Simulation summary

Task: estimate the PBEsol result for triclinic Ba₁₀Sr₅O₁₃Br₂ [P1] (far pair).
Answer: interaction energy of the pair (negative for attraction) 0.186 eV

Q: What does TM give for trigonal Mg₂Pb₄Se₅I [P3m1] (far pair) (remark: doubtful: it includes the strain energy of another functional's geometry)?
A: The interaction energy of the pair (negative for attraction) is 0.628 eV.

Q: What does HSE06 give for cubic Mn₄LiCo₇Si₄ [Fd3̄m] (far pair) (remark: doubtful: it includes the strain energy of another functional's geometry)?
A: The interaction energy of the pair (negative for attraction) is -0.145 eV.

Task: estimate the rev-vdW-DF2 result for triclinic BeSe₈ [P1] (middle pair).
Answer: interaction energy of the pair (negative for attraction) -0.897 eV

Q: What does r2SCAN give for Zn4Ge4SiAs7 [P1] (close pair) (remark: doubtful)?
A: The interaction energy of the pair (negative for attraction) is -0.098 eV.

Task: estimate the LDA result for triclinic Zr₃PTe₁₄ [P1] (far pair) (remark: doubtful: it includes the strain energy of another functional's geometry).
Answer: interaction energy of the pair (negative for attraction) -0.007 eV

Q: What does r2SCAN give for monoclinic Cd₇BiSe₈ [Cm] (close pair) (remark: doubtful: the cell, or its vacuum, may be too small for this result)?
A: The interaction energy of the pair (negative for attraction) is -0.824 eV.

Q: What does r2SCAN+SOC give for rhombohedral PtAu₅Zn₂ [R3m] (middle pair) (remark: doubtful: it includes the strain energy of another functional's geometry)?
A: The interaction energy of the pair (negative for attraction) is 0.204 eV.

Q: What does PET-OMAD-S (machine-learned potential) give for rhombohedral WAu₉Sn₂ [R3] (far pair)?
A: The interaction energy of the pair (negative for attraction) is -0.543 eV.

Task: estimate the BEEF-vdW result for Cd4AlZn7S12 [Cm] (close pair) (remark: doubtful: it includes the strain energy of another functional's geometry).
Answer: interaction energy of the pair (negative for attraction) 0.259 eV

Task: estimate the r2SCAN+SOC result for cubic Pd₇SiAl₈ [Fd3̄m] (far pair) (remark: doubtful: it includes the strain energy of another functional's geometry).
Answer: interaction energy of the pair (negative for attraction) 0.504 eV

Q: What does r2SCAN+D4+SOC give for Mg2Cu4Si2S2SbTe5 [P1] (far pair) (remark: doubtful: it includes the strain energy of another functional's geometry)?
A: The interaction energy of the pair (negative for attraction) is -0.004 eV.

Task: estimate the CHGNet 0.3.0 (machine-learned potential) result for monoclinic Zn₂₅Cd₂ [Cm] (far pair).
Answer: interaction energy of the pair (negative for attraction) -0.002 eV

Task: estimate the LDA result for tetragonal Ga₇NiSb₈ [P4̄m2] (far pair) (remark: doubtful: it includes the strain energy of another functional's geometry).
Answer: interaction energy of the pair (negative for attraction) -0.154 eV

Q: What does r2SCAN+SOC give for tetragonal Ta₄PdIr₁₁ [P4/mmm] (middle pair) (remark: doubtful: it includes the strain energy of another functional's geometry)?
A: The interaction energy of the pair (negative for attraction) is 0.076 eV.

Task: estimate the PBEsol result for monoclinic HfSc₈Ge₃N₃ [Cm] (middle pair) (remark: doubtful: the reference from which the result counts may be unsound).
Answer: interaction energy of the pair (negative for attraction) 0.197 eV